Calculations on Ti3C2N [I4/mmm] (on the lattice of Zr3C2N) with DFT-PBEsol yield a density of states within about 0.2 eV of the Fermi level of 0.360 states/eV per atom, a Drude plasma energy (mean over directions) of 4.332 eV, a Drude plasma energy (in the basal plane) of 4.296 eV, a Drude plasma energy (along c) of 4.402 eV, a resistivity times mean free path, ρλ (mean over directions) of 13.69 10⁻¹⁶ Ω m² and a resistivity times mean free path, ρλ (in the basal plane) of 13.74 10⁻¹⁶ Ω m². With DFT-HSE06, we obtain for Ca2AgSn intermetallic [Fm-3m] a density of states within about 0.2 eV of the Fermi level of 0.358 states/eV per atom and a mean Fermi velocity of 6.699 10⁵ m/s. Calculations on CaAl2Sb2 [R-3m] with optB88-vdW yield a density of states within about 0.2 eV of the Fermi level of 0.032 states/eV per atom. With MS-PBEl, we obtain for Ti2In intermetallic [Cmcm] a density of states within about 0.2 eV of the Fermi level of 0.882 states/eV per atom. With HISS, we obtain for WPtAg intermetallic [P4/nmm] a density of states within about 0.2 eV of the Fermi level of 0.321 states/eV per atom. Calculations on TaVSi2As2 [P4mm] with MN12-SX yield a density of states within about 0.2 eV of the Fermi level of 0.139 states/eV per atom. Calculations on the rhodium silver germanide Rh2AgGe [P4/mmm] with DFT-PBEsol yield a density of states within about 0.2 eV of the Fermi level of 0.653 states/eV per atom, a mean Fermi velocity of 2.830 10⁵ m/s, a shear modulus (Hill average) of 48.03 GPa, a Young's modulus (Hill average) of 133.7 GPa, an elastic constant C11 of 333.6 GPa and an elastic constant C12 of 101.6 GPa. Calculations on NbV3Ni2 intermetallic [Fmm2] with r2SCAN+rVV10 yield a density of states within about 0.2 eV of the Fermi level of 1.097 states/eV per atom. With HISS, we obtain for the strontium lanthanum platinum germanide SrLaPt2Ge6 [Amm2] a density of states within about 0.2 eV of the Fermi level of 0.248 states/eV per atom. With r2SCAN+rVV10, we obtain for the yttrium iron phosphide YFe2P2 [I4/mmm] (lattice parameters set to YRu2P2 values) a density of states within about 0.2 eV of the Fermi level of 0.433 states/eV per atom. With r2SCAN+SOC, we obtain for Cu2Al3 intermetallic [I4/mmm] a density of states within about 0.2 eV of the Fermi level of 0.328 states/eV per atom. With r2SCAN+D3(BJ), we obtain for HfTiTe4 [P2/m] (at 4.5 GPa) a density of states within about 0.2 eV of the Fermi level of 0.321 states/eV per atom. Calculations on V3TiC2Ge2 [P3m1] with DFT-r2SCAN (remark: doubtful) yield a density of states within about 0.2 eV of the Fermi level of 0.578 states/eV per atom. With DFT-HSE06, we obtain for the lanthanum manganese cobalt silicide La2MnCoSi6 [Amm2] ((001) biaxial strain, ε = -1.5%) a density of states within about 0.2 eV of the Fermi level of 0.265 states/eV per atom, an energy relative to the unstrained cell of 5.593 meV/atom and a mean in-plane stress, positive in tension of -3.575 GPa. Calculations on Mg3Ru2Ag intermetallic [P4/mmm] with r2SCAN+rVV10 yield a density of states within about 0.2 eV of the Fermi level of 0.399 states/eV per atom, a spin polarisation near the Fermi level of -11.52 % and a largest spin moment on one atom of 0.968 μB. With AM05, we obtain for NbPd4 [I4/m] (-0.5% biaxial strain in the (001) plane) a density of states within about 0.2 eV of the Fermi level of 0.776 states/eV per atom, an energy relative to the unstrained cell of 0.531 meV/atom and a mean in-plane stress, positive in tension of -1.138 GPa. With DFT-HSE06, we obtain for TiCr2 intermetallic [Fd-3m] ((001) biaxial strain, ε = +3%) a density of states within about 0.2 eV of the Fermi level of 0.358 states/eV per atom, an energy relative to the unstrained cell of 17.63 meV/atom and a mean in-plane stress, positive in tension of 6.888 GPa. Calculations on Au2CuAl [P4/mmm] (on the lattice of Pt2CuAl) with MS-PBEl yield a density of states within about 0.2 eV of the Fermi level of 0.277 states/eV per atom and a mean Fermi velocity of 10.97 10⁵ m/s. Calculations on the cadmium lead telluride CdPb3Te4 [Pmm2] (lattice parameters set to CdHg3Te4 values) with v2-sregTM yield a density of states within about 0.2 eV of the Fermi level of 0.358 states/eV per atom. With LAK, we obtain for HfPdAgSn intermetallic [F-43m] (lattice parameters set to HfPdAgAl values) a density of states within about 0.2 eV of the Fermi level of 0.311 states/eV per atom and a mean Fermi velocity of 7.558 10⁵ m/s. Calculations on TiTaNb2 intermetallic [F-43m] with r2SCAN+SOC yield a density of states within about 0.2 eV of the Fermi level of 1.717 states/eV per atom and a mean Fermi velocity of 4.113 10⁵ m/s. With DFT-PBEsol, we obtain for AuAg3 intermetallic [I4/mmm] a density of states within about 0.2 eV of the Fermi level of 0.263 states/eV per atom and a mean Fermi velocity of 12.79 10⁵ m/s. Calculations on TiIrCuAl [F-43m] with DFT-HSE06 yield a density of states within about 0.2 eV of the Fermi level of 0.648 states/eV per atom and a mean Fermi velocity of 3.688 10⁵ m/s. With DFT (LDA), we obtain for Cd2SnSiAs4 [I-42m] (+3.6% uniaxial strain parallel to [100]) a density of states within about 0.2 eV of the Fermi level of 0.099 states/eV per atom, an energy relative to the unstrained cell of 5.036 meV/atom and a uniaxial stress, positive in tension of 1.816 GPa. Calculations on the yttrium scandium platinum silicide Y3Sc3PtSi2 [P-62m] with DFT-r2SCAN yield a density of states within about 0.2 eV of the Fermi level of 1.369 states/eV per atom. With rVV10, we obtain for Cu2VTeS3 [Cm] a density of states within about 0.2 eV of the Fermi level of 0.598 states/eV per atom. With optB88-vdW, we obtain for Ti4C2SbAs [P-6m2] a density of states within about 0.2 eV of the Fermi level of 0.579 states/eV per atom. With DFT-HSE06, we obtain for ZrTi3C2 [Pm] a density of states within about 0.2 eV of the Fermi level of 0.471 states/eV per atom. Calculations on ordered CoGa0.5Al0.5 [P4/mmm] with DFT-r2SCAN yield a density of states within about 0.2 eV of the Fermi level of 0.490 states/eV per atom, a mean Fermi velocity of 2.423 10⁵ m/s, a Drude plasma energy (mean over directions) of 3.894 eV, a Drude plasma energy (in the basal plane) of 4.072 eV, a Drude plasma energy (along c) of 3.511 eV and a resistivity times mean free path, ρλ (mean over directions) of 17.52 10⁻¹⁶ Ω m². With AM05, we obtain for Pt3GeSi2 [C222] (remark: doubtful) a density of states within about 0.2 eV of the Fermi level of 0.405 states/eV per atom. With DFT-r2SCAN, we obtain for La2CdCu intermetallic [P4/mmm] (lattice parameters set to La2AgCu values) a density of states within about 0.2 eV of the Fermi level of 0.861 states/eV per atom, a mean Fermi velocity of 3.856 10⁵ m/s, a Drude plasma energy (mean over directions) of 4.227 eV, a Drude plasma energy (in the basal plane) of 4.207 eV, a Drude plasma energy (along c) of 4.266 eV and a resistivity times mean free path, ρλ (mean over directions) of 14.05 10⁻¹⁶ Ω m². Calculations on the nickel palladium zinc arsenide NiPdZn2As2 [P-4m2] with DFT-r2SCAN yield a density of states within about 0.2 eV of the Fermi level of 0.324 states/eV per atom.